{"formula": "gaseous GeCl", "case": "name: chlorogermylidyne radical", "xc": "binary-encounter-Bethe (BEB) theory on G0W0 levels//ωB97X-D3(BJ)", "remark": "this method missed its lab check", "peak total electron-impact ionization cross section [Å²]": 7.74}
{"formula": "O vacancy with 2 N in place of 2 O beside it near the interface of amorphous HfO2 on monolayer MoS2", "case": "a-HfO₂ side of interface 1, d = 1.1 Å", "xc": "TASK", "remark": "one site in one model; a metastable level in HSE06; includes a wider rearrangement of the stack; the same calculation in HSE06 missed its lab check", "transition level above valence band of monolayer MoS2 (+1/0) [eV]": 0.57}
{"formula": "rutile SnO₂", "case": "yttrium at the tin position (Y_Sn), charge 0, spin 1/2, about Cs symmetry, nucleus: Sn with 6 O at 1.99 to 2.14 Å, 2.14 Å from the atom with the most spin", "xc": "PBEsol on HSE06 geometries", "net spin on the atom (in its Voronoi cell) [electrons]": -0.005}
{"formula": "bare W(110) slab", "case": "surface W atom (bonded to H and 10 W, and to C of the adsorbate; level with the adsorbate-free surface's top heavy atom; one of 2 alike) beside intact adsorbed tricarbonyl(1,3-cyclohexadiene)ruthenium, adsorbate coverage of 0.88 per nm²", "xc": "r2SCAN ΔSCF on r2SCAN+rVV10 geometries", "remark": "its lab check passed, but had no case like this; partly dissociated, with a bond stretched by over 18%", "core-level W 4f7/2 binding energy (from the Fermi level, calibrated to one measured line) [eV]": 31.16, "core-level W 4f7/2 binding-energy shift (relative to the substrate's own line) [eV]": -0.23, "initial-state part of the W 4f7/2 shift (relative to the substrate's own line) [eV]": -0.09, "final-state (screening) part of the W 4f7/2 shift (relative to the substrate's own line) [eV]": -0.14}
{"formula": "adsorbate-free Re(0001) surface", "case": "ordered monolayer of the amine C18H39N (R-NH2 → RNH2*, R = octadecyl), molecular coverage 3.81 nm⁻², 1 per periodic cell", "xc": "rev-vdW-DF2", "remark": "this kind of calculation missed its lab check", "monolayer thickness (from the uncoated surface's top atom to the molecules', not counting H) [Å]": 17.5}
{"formula": "MgO", "sg": "Fm-3m", "case": "Ga on Mg's site, net spin 0 μB at charge +1 and 1 μB at charge 0", "xc": "HSE06", "remark": "one charge is never the lowest (negative U); from an extrapolated curve; such values missed their lab check", "relaxation energy (charge 0, from the geometry of charge +1) [eV]": 1.46, "Huang Rhys factor (charge 0, from the geometry of charge +1)": 21}
{"formula": "the reaction MoCpN* + H* → MoN* + CpH* on Mo/N-terminated β-Mo2N(001)", "xc": "RPBE//rev-vdW-DF2", "remark": "this method puts whole depositions too far uphill", "reaction energy (each species adsorbed separately) [eV]": 0.98}
{"formula": "amorphous In-Zn oxide (In:Zn = 1:5)", "case": "O atom (neighbours Zn at 1.91 Å (which has 4 O), Zn at 1.96 Å (4 O), Zn at 2.02 Å (4 O), Zn at 2.02 Å (3 O); 2.6 Å from the defect) at an O vacancy holding one H (charge -1; as H on metal; the missing O was bonded to 4 Zn; nearest metals Zn at 1.7 Å, Zn at 1.8 Å, Zn at 1.9 Å, Zn at 2.1 Å and Zn at 3.2 Å)", "xc": "LAK on r2SCAN geometries", "remark": "such values missed their lab check; a learned potential made the glass; it may ionize in a larger cell; metals trap two of the electrons, and in HSE06 such forms are almost never as stable as charge +1; the sign means little, as η is near 1", "quadrupole coupling C_Q of ¹⁷O [MHz]": -2.38, "field-gradient asymmetry η": 0.98}
{"formula": "dissociation of adsorbed MoF₆ into adsorbed MoF₅ and F on the H-covered, Si-terminated Mo₃Si(110) surface (14.8 H nm⁻²)", "case": "lateral cell area: 1.35 nm²", "xc": "rev-vdW-DF2", "remark": "this method missed its lab check on clean surfaces' barriers", "activation barrier from the adsorbed reactant [eV]": 0.35}
{"formula": "amorphous ZrO2 on amorphous Al2O3", "case": "O atom (bonded to 3 Zr at 2.12 to 2.21 Å; 1.9 Å from the defect's centre; 3.3 Å into the amorphous ZrO2 from the interface) at an O vacancy (charge 0; 4.2 Å into the amorphous ZrO2 from the interface) in a stack", "xc": "PBEsol ΔSCF on HSE06 geometries", "remark": "atoms' shifts narrowly missed their lab check; one small model of the interface; includes a wider rearrangement of the stack", "core-level O 1s binding-energy shift (relative to the same atom without the defect) [eV]": -0.39, "initial-state part of the O 1s shift (relative to the same atom without the defect) [eV]": -0.11, "final-state (screening) part of the O 1s shift (relative to the same atom without the defect) [eV]": -0.28}
{"formula": "a-In–Ga–Zn–O with cation ratio In:Ga:Zn = 3:2:1", "case": "Ga atom (bonded to 4 O at 1.84 to 1.94 Å), quenched structure 3, no defects", "xc": "r2SCAN", "remark": "such values missed their lab check; a learned potential made the glass", "quadrupole coupling C_Q of ⁷¹Ga [MHz]": 13.3, "field-gradient asymmetry η": 0.68}
{"formula": "Si₃N₄/GaN structure with polar interfaces", "case": "Si atom (bonded to 3 N at 1.75 to 1.83 Å and 1 Si at 2.57 Å; 1.3 Å from the defect's centre; 3.3 Å into the amorphous Si3N4 from the interface at the N face (000-1) of GaN) at an N vacancy (charge +1; 4.0 Å into the amorphous Si3N4 from the interface at the N face (000-1) of GaN) in a stack", "xc": "PBEsol ΔSCF on HSE06 geometries", "remark": "atoms' shifts narrowly missed their lab check; one small model of the interface; the frozen core made Si's shifts 12% too large in test molecules", "core-level Si 2p binding-energy shift (relative to the mean line inside the amorphous Si3N4 without the defect) [eV]": -0.40, "initial-state part of the Si 2p shift (relative to the mean line inside the amorphous Si3N4 without the defect) [eV]": 0.05, "final-state (screening) part of the Si 2p shift (relative to the mean line inside the amorphous Si3N4 without the defect) [eV]": -0.45}
{"formula": "reaction Zn(C2H5)2* → Zn(C2H5)* + C2H5* on Ir(111) precovered with 1.9 hfac per nm²", "case": "1.61 nm² cell, hfac: hexafluoroacetylacetonate", "xc": "RPBE//rev-vdW-DF2", "remark": "further bonds break past the saddle; the reactant is unbound in this method, so this means little", "activation barrier from the adsorbed reactant [eV]": 0.00}
{"formula": "Ge(001)-(2×1)-H surface", "case": "neutral Al atom on Ge's site, lateral cell area of 1.28 nm²", "xc": "HSE06-D3(BJ)//r2SCAN+rVV10", "remark": "r2SCAN+rVV10 missed its lab check", "segregation energy from the ninth atomic layer to the top atomic layer (negative if favourable) [eV]": 0.09, "segregation energy from the ninth atomic layer to the second atomic layer (negative if favourable) [eV]": 0.09, "segregation energy from the ninth atomic layer to the third atomic layer (between the dimer rows) (negative if favourable) [eV]": -0.20, "segregation energy from the ninth atomic layer to the third atomic layer (under a dimer row) (negative if favourable) [eV]": 0.31, "segregation energy from the ninth atomic layer to the fourth atomic layer (between the dimer rows) (negative if favourable) [eV]": -0.05, "segregation energy from the ninth atomic layer to the fourth atomic layer (under a dimer row) (negative if favourable) [eV]": 0.20}
{"formula": "adsorbate-free hexagonal La₂O₃(0001)", "case": "F atom (bonded to 3 La of the surface; F-surface La 2.38 to 2.55 Å) of reacted NF3 (split into NO (with O from the slab, on La and O) and 3 × F (on La)), adsorbate coverage of 0.83 per nm²", "xc": "r2SCAN on r2SCAN+rVV10 geometries", "remark": "other products may be lower; a little less sure, as it converged slowly", "Bader charge of F (with the core hole, counting its charge) [e]": -0.04, "adsorbate's gain of Bader electrons with the core hole (which overstates the charge transfer)": 0.20}
{"formula": "a free-standing (111) film of 8 cation layers cut from non-polar orthorhombic (Pbcn) Hf0.5Zr0.5O2", "case": "indexed on a 4.9 × 5.7 × 5.2 Å cell, Hf and Zr in alternate planes, bare", "xc": "one-shot HSE06 on r2SCAN+rVV10 orbitals and geometries", "remark": "not checked against measurements; it may have no barrier to the lower form; only metastable", "surface energy (mean of both faces) [J/m2]": 1.28, "energy relative to the bulk monoclinic (P21/c) phase [meV per cation]": 324.5}
{"formula": "tetragonal P4mm KNbO₃(001) ferroelectric capacitor with Rh(001) electrodes under short-circuit boundary conditions", "case": "16 cation layers, NbO₂-terminated bottom and KO-terminated top, fcc Rh strained to match the film, abrupt interfaces, single domain, polarization up after spontaneous reversal from down", "xc": "TASK on r2SCAN+rVV10 geometries", "remark": "not checked against measurements; a band edge is near the Fermi level in r2SCAN+rVV10, so carriers may spill into the film", "out-of-plane electric field in the film (negative if it opposes the polarization) [MV/cm]": -0.5}
{"formula": "monoclinic HfO₂", "sg": "P2₁/c, No. 14", "case": "niobium–fluorine defect pair (Nb_Hf–Fᵢ), charge -1, spin 1/2, about C1 symmetry, nucleus: Nb with 7 O at 2.02 to 2.35 Å and 1 F at 2.50 Å, part of the defect and with the most spin", "xc": "HSE06", "net spin on the atom (in its Voronoi cell) [electrons]": 0.800, "net s spin on the atom (in its PAW sphere) [electrons]": 0.005, "net p spin on the atom (in its PAW sphere) [electrons]": 0.006, "net d spin on the atom (in its PAW sphere) [electrons]": 0.773}
{"formula": "reaction Co(acac)2(g) + 1/2 chd(g) → Co(s) + 9/2 C2H4(g) + 4 CO(g)", "case": "acac: acetylacetonate, chd: 1,3-cyclohexadiene", "xc": "optB88-vdW//rev-vdW-DF2", "remark": "this method missed its lab check, putting depositions too far uphill", "electronic reaction energy [eV]": 6.74, "reaction free energy with each gas at 1 bar (200 °C) [eV]": 0.71, "reaction free energy with each gas at 1 bar (300 °C) [eV]": -0.42, "reaction free energy with each gas at 1 bar (400 °C) [eV]": -1.53}
{"formula": "amorphous In-Ga-Zn oxide (In:Ga:Zn = 1:4:1)", "case": "Ga atom (bonded to 5 O; 3.66 Å from the defect) at an O vacancy (charge 0; the missing O was bonded to 3 Ga and 1 Zn; nearest metals Ga at 1.4 Å, Ga at 1.8 Å, Ga at 2.4 Å, Zn at 2.5 Å and Ga at 3.7 Å)", "xc": "r2SCAN", "remark": "not checked against measurements; a learned potential made the glass; with the core hole its sign may differ", "initial-state Ga 1s binding-energy shift (relative to its element's mean in the defect-free film) [eV]": -0.33, "initial-state Ga 1s binding-energy shift (relative to the same atom without the defect) [eV]": -0.06}
{"formula": "P_Si–H complex near the Si(001)/Si₄O₅N₂ interface", "case": "at a depth of 7.7 Å in the Si from interface 1", "xc": "HSE06", "remark": "one site in one model; not checked against measurements", "binding energy (positive if bound) relative to a free H atom (Fermi level at mid-gap of Si) [eV]": 1.19, "binding energy (positive if bound) relative to a free H atom (Fermi level at the CBM of Si) [eV]": 1.76}
{"formula": "baddeleyite (ZrO₂)", "case": "yttrium–vacancy defect pair (Y_Zr–V_O), charge 0, spin 1/2, on the O site with 3 Zr at a mean 2.09 Å, about C1 symmetry, nucleus: Y with 6 O at 2.16 to 2.29 Å, part of the defect, 4.08 Å from the atom with the most spin", "xc": "r2SCAN on HSE06 geometries", "remark": "hardly checked against measurements for such a metal; the isotropic part lacks core polarization", "isotropic ⁸⁹Y hyperfine coupling a [MHz]": -38.2, "axial ⁸⁹Y hyperfine coupling b (A∥ = a + 2b) [MHz]": -4.40}
{"formula": "low-density amorphous InGaZnO₄ (5.24 g/cm³)", "case": "O atom (neighbours Zn at 1.98 Å (which has 4 O), Zn at 1.99 Å (4 O), In at 2.20 Å (3 O), In at 2.30 Å (6 O); 5.43 Å from the defect) at an O vacancy holding one H (charge 0; as H on metal; the missing O was bonded to 2 Ga and 1 Zn; nearest metals Zn at 1.8 Å, Ga at 2.0 Å, Ga at 2.8 Å, Ga at 3.7 Å and Ga at 4.0 Å)", "xc": "LAK on r2SCAN geometries", "remark": "a learned potential made the glass; this form is never the stable one in HSE06", "net s spin on the atom (in its PAW sphere) [electrons]": 0.008, "net p spin on the atom (in its PAW sphere) [electrons]": 0.062}
{"formula": "I-covered Ge(100) at 6.3 I atoms/nm², starting from the clean p(2×2) buckled-dimer surface", "case": "removal of one surface atom as GeI2(g), A = 1.28 nm² per surface cell", "xc": "RPBE//r2SCAN+rVV10", "remark": "not checked against measurements; an upper bound", "removal energy (at the easiest site found, with any ligands taken from the surface) [eV]": 1.06}
{"formula": "beta-Si3N4", "sg": "P63/m", "case": "C on Si's site next to a vacancy of N, on the N site with 3 Si neighbours at a mean 1.74 Å, net spin 1 μB at charge 0 and 0 μB at charge -1, in a metastable form at charge 0", "xc": "r2SCAN", "remark": "such values missed their lab check", "relaxation energy (charge 0, from the geometry of charge -1) [eV]": 1.13, "Huang Rhys factor (charge 0, from the geometry of charge -1)": 15, "effective phonon energy (charge 0, along the 0/-1 configuration coordinate) [meV]": 66, "relaxation energy (charge -1, from the geometry of charge 0) [eV]": 1.01, "Huang Rhys factor (charge -1, from the geometry of charge 0)": 13, "effective phonon energy (charge -1, along the 0/-1 configuration coordinate) [meV]": 73}
{"formula": "interstitial Au in amorphous InGaZnO₄", "case": "+2 charge state, Fermi level at the middle of the gap, averaged over supercells using the most stable site in each", "xc": "r2SCAN+rVV10 on r2SCAN geometries", "remark": "not checked against measurements; a learned potential made the glass; charge or spin leaves the guest in some cells", "solution energy (against bulk Au) [eV]": 1.02, "solution energy (against a free Au atom) [eV]": -2.80}
{"formula": "an extra Mg atom in amorphous Y2O3", "case": "mean over cells' lowest sites", "xc": "r2SCAN", "remark": "not checked against measurements; a learned potential made the glass; charge or spin leaves the guest in some cells; a charge between them is left out, as it didn't stay on the guest", "transition level above valence band (+2/0) [eV]": 3.75}
{"formula": "c-Si", "case": "germanium–sulfur defect pair (Ge_Si–S_Si), net magnetization 0 μB (q = +2), 1 μB (q = +1)", "xc": "DD-r2SCAN + one-dimensional multiphonon theory with HSE06 coupling", "remark": "other routes probably dominate; such values missed their lab check badly, and real capture can be far faster", "direct multiphonon capture cross-section at 300 K (hole capture at charge +1) [cm²]": 4.5e-18}
{"formula": "layered hexagonal (held flat) AlN with Mg on 8.33% of the cation sites and Hf on 8.33% of the cation sites", "case": "clamped to the wurtzite phase's (0001) plane at -2% biaxial strain, one quasi-random Al40Mg4Hf4N48 cell", "xc": "PBEsol", "remark": "not checked against measurements", "energy relative to the wurtzite film [meV per formula unit]": 439.7}
{"formula": "reaction N2* → 2 N* on Si-terminated NbSi2(10-12) precovered with 5.9 N per nm²", "case": "lateral cell area: 1.53 nm²", "xc": "harmonic transition-state theory on RPBE//rev-vdW-DF2", "remark": "the surface itself rearranges; counts from the reactant's rearranged layer", "log10 of the reaction probability per collision from the gas (300 °C, if the layer doesn't block it)": -16.7}
{"formula": "initially bare Al(100), then modified (added F: 12.6 per nm²)", "case": "recoil ejection of F from the surface, kick along the outward normal to the F atom, which has 2 F-Al bonds to the surface and is outermost, 1.27 nm² cell at 0 K, one trajectory after a recoil of 9.717 eV", "xc": "r2SCAN molecular dynamics", "remark": "the fragment may still share charge with the slab where its flight was stopped", "rise of the F (at 5.56 fs) [Å]": 0.54, "rise of the F (at 11.84 fs) [Å]": 1.07, "rise of the F (at 17.94 fs) [Å]": 1.51, "rise of the F (at 26.51 fs) [Å]": 2.05, "rise of the F (at 36.59 fs) [Å]": 2.58, "rise of the F (at 46.11 fs) [Å]": 3.02}
{"formula": "trigonal Te", "case": "titanium at an interstitial site (Tiᵢ)", "xc": "HSE06", "remark": "an unsure finite-size correction; a lower state may be missing; spin-orbit coupling matters here, and is left out; less sure for a partly filled d or f shell; a charge may not be stable; this method missed its lab check", "transition level above valence band (+3/+2) [eV]": 0.00, "transition level below conduction band (+3/+2) [eV]": 0.61, "transition level below conduction band (+2/+1) [eV]": 0.34}